DFT results

ordered MgSn0.75Ge0.25Sb2 (P1, #1)
functional: SOGGA
hole mass (harmonic mean over directions): 0.123 m_e

NiAuIn4 (P4/mmm)
functional: PBEsol
density of states within about 0.2 eV of the Fermi level: 0.364 states/eV per atom

Ca3ZnO4 (Pm)
functional: PBEsol
elastic Debye temperature: 405.5 K

BaCuBiSe3 (P21/m)
functional: HSEsol
calculated smallest direct gap: 1.538 eV

Nb6WAl (Cmmm, #65)
functional: AM05
volume: 16.9 Å³ per atom

BaPtGa2 (R-3m, #166)
functional: revTPSS
calculated band gap: 0.00 eV

AgAlSnSe4 (I-4, #82)
functional: PET-OMat-S+D3(BJ) (machine-learned potential)
formation energy: -0.47 eV per atom

V6Al2C (Immm, #71)
functional: PBEsol
formation energy: -0.28 eV per atom

MoV2S6 (R-3, #148)
functional: HSE06
remark: doubtful: it includes the strain energy of another functional's geometry
formation energy: -0.78 eV per atom

Cs2GeF2Cl4 (I4/mmm, #139), 4 GPa
functional: PBEsol
volume: 22.7 Å³ per atom

Sn2PbSi5 (P-42m, #111), under uniaxial strain of -0.75% in the [001] direction
functional: r2SCAN
lattice constant a: 5.930 Å
lattice constant c: 5.846 Å
density: 4.725 g/cm³
mean distance to the nearest neighbour: 2.484 Å
shortest distance from Sn to its first shell of neighbours: 2.593 Å
longest distance from Sn to its first shell of neighbours: 2.593 Å

CsK2InCl6 (R3, #146)
functional: PBEsol
mean electron effective mass: 0.75 electron masses

CaPbScIn (F-43m, #216)
functional: MS2
density of states within about 0.2 eV of the Fermi level: 0.715 states/eV per atom
mean Fermi velocity: 5.375 10⁵ m/s

NaAg4Br5 (I4/mmm, #139)
functional: PET-OMat-S (machine-learned potential)
volume: 25.3 Å³ per atom

Ba2LaNbO6 (R-3, #148), (0001) in-plane biaxial strain of -0.8%
functional: r2SCAN
lattice constant a: 6.109 Å
lattice constant c: 14.93 Å
density: 6.221 g/cm³
mean distance to the nearest neighbour: 2.177 Å
shortest distance from Nb to its first shell of neighbours: 2.000 Å
longest distance from Nb to its first shell of neighbours: 2.000 Å

LiCaCl3 (R3c, #161)
functional: rev-vdW-DF2
volume: 23.2 Å³ per atom